Simulation summary

According to HISS + transition-state theory with r2SCAN prefactors, interstitial H in a non-crystalline In-Sn-Zn mixed oxide (In:Sn:Zn = 1:1:1 by moles of metal) (mean over samples) (remark: a learned potential made the glass; the activation energy is too high, to judge by measurements on In-Ga-Zn oxides) has an activation energy of the defect's diffusivity at charge +1, 100 to 400 °C of 1.51 eV.
At the r2SCAN+rVV10 level, polar orthorhombic ZrO2 (space group Pca2_1) with 3.12% of the cations replaced by Si and 3.12% by Sn (stress-free, one quasi-random Zr30SiSnO64 cell, uniform polarization reversal through the tetragonal structure) (remark: not checked against measurements; the path passes a structure below both polar states) shows a polarisation switching barrier of 8.0 meV per formula unit.
At the harmonic transition-state theory on r2SCAN+rVV10//rev-vdW-DF2 level, the reaction Co(EtCp)2* → Co(cyclo[C(CHCH3)CHCHCHCH])(EtCp)* + H* on Si-terminated CoSi2(111) precovered with 2.0 (EtCp) per nm² (1.49 nm² cell) (remark: the same calculation in rev-vdW-DF2 missed its lab check on clean surfaces' barriers; the layer rearranges into a higher form than its reference, and a lower one may exist; the search may have missed a lower arrangement of the layer; may be too fast, as any rise to the separated fragments isn't counted) shows a log₁₀ of the forward rate constant kf (s⁻¹) at 200 °C of -3.0, a log₁₀ of the forward rate constant kf (s⁻¹) at 300 °C of -0.3, a log₁₀ of the forward rate constant kf (s⁻¹) at 400 °C of 1.6 and a log10 γ (reaction probability per gas-phase collision with the surface, no blocking by the layer, 300 °C) of -11.2.
According to DD-PBE0 on HSE06 geometries, a substitutional lanthanum impurity at the hafnium site next to a substitutional tungsten impurity at the hafnium site in baddeleyite-type HfO2 (charge -1, spin 1, about C1 symmetry, nucleus: Hf with 7 O at 2.04 to 2.24 Å, 3.38 Å from the atom with the most spin) has a spin density integrated over the atom's Voronoi cell of 0.006 electrons.
At the r2SCAN molecular dynamics level, one impact of a neutral 5 eV F atom on Si(100)-(2×1), with one F on each dimer atom (incident along the normal, on a line that passes 1.31 Å from Si 2.5 Å below the top and 0.63 Å from Si 3.9 Å below the top, slab at 0 K, at the moment of the greatest force on the projectile) (remark: one trajectory, not a mean) shows a force acting on the projectile of 9.6 eV/Å, a nearest-neighbour projectile–Si separation dNN of 1.50 Å, a depth of the impinging particle referenced to the topmost atom of the host (positive downwards) of 1.73 Å and a kinetic energy of the projectile of 4.69 eV.
According to TASK, C on O's site near the interface of amorphous Al2O3 on β-Ga2O3(-201) (0.8 Å into the β-Ga2O3 from interface 1) (remark: one site in one model; the defect moves or rebonds away from this site; includes a wider rearrangement of the stack; the same calculation in HSE06 missed its lab check) has an ε(+6/+4) above the β-Ga2O3 valence band maximum of 1.58 eV.
At the r2SCAN+rVV10 level, (benzene)(1,3-cyclohexadiene)ruthenium adsorbed on bare Ru(0001) (coverage 0.99 per nm², intact) (remark: partly dissociated, with a bond stretched by over 18%) shows a Bader net charge on the adsorbed molecule or its fragments of -0.42 e and a work function change upon adsorption of -1.41 eV.
At the ωB97M-V//ωB97X-D3(BJ) level, the gas-phase protolysis ScCp2Cl + CH3OH → Sc(CH3O)CpCl + CpH shows a κ_Eck at 100 °C for the highest-lying TS of 0.74, a κ_Eck at 200 °C for the highest-lying TS of 0.77, a κ_Eck at 300 °C for the highest-lying TS of 0.79 and a κ_Eck at 400 °C for the highest-lying TS of 0.80.
According to TASK on r2SCAN geometries, α-Ga2O3 (R-3c) with Ti/(Ti+Ga) = 6.25% (2.6×10²¹ cm⁻³) (periodic array of neutral dopants, at the undoped r2SCAN lattice, site symmetry 1, no spin-orbit coupling) (remark: not checked against measurements; another form is close in energy, and other methods may prefer it) has a CBM weight on Ti of 0.7 % and an exchange splitting of the conduction band minimum (minority minus majority spin) of 0.031 eV.
At the RPBE ΔSCF on r2SCAN+rVV10 geometries level, a Cl atom (in CH3Cl2Si; bonded to Si, and to Ti of the surface; one of 2 alike) of reacted SiMeCl3 (split into CH3Cl2Si (on Ti) and Cl (on Ti)) on bare TiN(100) (coverage 0.86 per nm²) (remark: its lab check passed, but had no case like this; other products may be lower) shows a binding energy of the Cl 2p3/2 photoemission line (zero at the Fermi level, calibrated using one measured line) of 199.73 eV.
According to LAK on r2SCAN geometries, an O atom (bonded to 2 In and 2 Zn at 2.01 to 2.19 Å) in indium zinc oxide (amorphous, 1 In per 1 Zn) (defect-free, quenched sample 7) (remark: such values missed their lab check; a learned potential made the glass) has a C_Q(¹⁷O) of 1.53 MHz.
At the DFT-r2SCAN level, a Ga atom (bonded to 5 O; 3.37 Å from the defect) at an O vacancy (charge +2; the missing O was bonded to 2 Ga; nearest metals Ga at 2.5 Å, Ga at 2.9 Å, Ga at 3.2 Å, Ga at 3.4 Å and Ga at 3.6 Å) in amorphous Ga2O3 (remark: such values missed their lab check; a learned potential made the glass; includes a lasting rearrangement of the glass) shows a C_Q(⁷¹Ga) of -20.7 MHz and a η (EFG) of 0.30.
According to rev-vdW-DF2, Rh substituting for one Ti atom at a depth of 3.1 Å in Si/Ti-terminated TiSi(210) (axes b < c < a) (remark: this method missed its lab check on pure metals) has an E_sub (Rh replacing Ti, solid Rh and Ti as references) of 1.15 eV and a solute segregation energy (zero at the corresponding site 5.1 Å deep, negative where this site is more stable) of -0.07 eV.
According to B3LYP-D4/C-PCM, the third intermediate in the aqueous cleavage of the Zr-O bond of Zr(OH)3-OZr(OH)3 (a cluster model of ZrO2) by HF2⁻ (no further explicit waters, etchant at 1 mol/L, a path on which the metal first binds the new group; at this point: with the bond whole and a new group other than water on the metal) has a Zr(central)–O(leaving) bond length of 2.174 Å.
At the DFT-r2SCAN level, an O atom (bonded to 1 In, 1 Ga and 2 Zn; 3.75 Å from the defect) at an O vacancy (charge 0; the missing O was bonded to 2 In and 1 Zn; nearest metals In at 1.7 Å, In at 1.9 Å, Zn at 2.0 Å, Zn at 2.9 Å and Ga at 3.6 Å) in amorphous In-Ga-Zn oxide (In:Ga:Zn = 2:1:2) (remark: such values missed their lab check; a learned potential made the glass) shows a C_Q(¹⁷O) of -1.31 MHz and a η (EFG) of 0.49.
At the DFT-r2SCAN level, an O atom (bonded to 2 Ga and 1 Zn; 3.02 Å from the defect) at an O vacancy holding one H (charge +1; as H on metal; the missing O was bonded to 2 Ga and 1 Zn; nearest metals Ga at 1.8 Å, Zn at 2.2 Å, Ga at 2.9 Å, Zn at 3.1 Å and Zn at 3.2 Å) in a-InGaZnO (In:Ga:Zn = 1:1:2) (remark: not checked against measurements; a learned potential made the glass; includes a lasting rearrangement of the glass; without the cell's charged background, about 0.2 eV higher per unit of positive charge; with the core hole its sign may differ) shows an initial-state O 1s core-level shift (CLS) from the mean O binding energy in the defect-free film of 0.17 eV and an O 1s binding energy shift without final-state effects, relative to the same atom in the absence of the defect of -0.04 eV.
At the r2SCAN+rVV10//rev-vdW-DF2 level, the reaction Ti(CH3CH(CH3)O)4* → Ti(CH3CH(CH2)O)(CH3CH(CH3)O)3* + H* on Si/Ti-terminated C54-TiSi2(131) (axes a < b < c) (remark: this method puts whole depositions too far uphill) shows a reaction energy with each species adsorbed separately of 0.14 eV.
According to r2SCAN+rVV10, the reaction InMe2* → InMe* + Me* (further dissociation; following InMe3 → InMe2* + Me*; the grafted In is bonded to two Ge of the surface) on bare Ge(100)-p(2×2), buckled-dimer reconstruction (1.28 nm² cell) has a d(C–Ge) at the TS (bond formed) of 2.61 Å, a transition-state interatomic distance of the In–C bond broken in the reaction of 2.32 Å and a lower bound on the imaginary frequency of the transition state of 99 cm⁻¹.
According to DD-PBE0, F_i in low-density a-InGaZnO4 (ρ = 5.24 g/cm³) (at a site where it rests at charge -1 as a fluoride ion, with F bonded to In at 2.16 Å, In at 2.18 Å, Fermi level at the conduction band minimum, against ½F2) (remark: a learned potential made the glass; not checked against measurements; one site in one model) has an E_f (q = -1) of -3.92 eV.
According to DFT-r2SCAN, interstitial H near the GeO2/Ge(110) interface (0.9 Å into the amorphous GeO2 from interface 2, bonded to 1 O at charge +1, bonded to 1 O at charge -1) (remark: one site in one model; a metastable level in HSE06; includes a wider rearrangement of the stack; the H stays a proton, with its electrons on the stack's own atoms; the same calculation in HSE06 missed its lab check) has a 0/-1 trap level above the germanium valence band edge of 0.19 eV.
At the RPBE level, Sc at the coincidence interface of Cu(111) with bcc Ta(110) (one solute atom per 0.78 nm², matched at 14:10 surface cells, rotated by 10.2°, Ta strained by 3.1% and -2.7%) (remark: the same calculation in r2SCAN missed its lab check; an idealized interface, with no sites tried inside the Ta; the conductor would break within itself first) shows a Rice-Wang embrittlement energy per solute atom, signed negative for embrittlers and positive for cohesion enhancers, solute ending up on the Cu fracture surface of 0.14 eV.
At the DFT-HSE06 level, freestanding 1T-SnSe2 monolayer with one K adatom (remark: such sites, shapes and spins missed their lab check) shows a N_↑ − N_↓ (q = +1) of 0.0 Bohr magnetons, a d_min(K–Se) in charge state +1 of 3.36 Å, a K height above the top atomic layer in charge state +1 of 2.53 Å and a Bader (QTAIM) charge of the K atom, q = +1 of 0.91 e.
According to DFT-r2SCAN, an added F atom (bonded to 1 Al at 1.81 Å and 1 W at 2.06 Å with an angle of 126°; 1.8 Å into the amorphous Al2O3 from the electrode's outer plane) at F on O's site (1.8 Å into the amorphous Al2O3 from the electrode's outer plane) in a stack of sandwich of non-crystalline Al2O3 between tungsten (110) slabs enriched in oxygen by 6.2 atoms per nm² (remark: one small model of the interface; the stack has a lower, rebuilt form; includes a wider rearrangement of the stack; atoms move off their sites) has a Bader partial charge q of fluorine (ground state) of -0.86 e and an electron gain Δn at the core-hole site (bands within ~1 eV of EF) of -0.02.
According to r2SCAN+rVV10, a 6-atom Fe cluster on a free monolayer of MoS2, with one top S in 16 missing (lowest heaped or upright form) has a smallest Fe-Fe separation within the cluster of 2.29 Å, a distance to the nearest surface S atom of 2.25 Å, a qB(cluster) of 1.87 e, a sum of the Hirshfeld spin moments of the cluster atoms of 16.8 Bohr magnetons and an adhesion energy from a single-point free-cluster reference at the supported geometry (positive if bound) of 6.66 eV.